Computed values

NEt3 adsorbed on bare Cu2O(111) (coverage 0.81 per nm², intact) was studied in r²SCAN+rVV10, where its shortest N_ads–Cu_surf bond distance equals 1.98 Å, its largest C-N bond length change, adsorbed minus free molecule equals 0.040 Å and its largest C-H bond length change, adsorbed minus free molecule equals -0.014 Å.

tBuNH2 adsorbed on bare Cu(111) (coverage 1.14 per nm², intact) was studied in rev-vdW-DF2, where its shortest N_ads–Cu_surf bond distance equals 2.13 Å.